Computed values

Q: What does HSE06 give for BaLa3(10-10) (space group R-3m) (thickness t = 10.8 Å)?
A: The calculated band gap is 0.00 eV.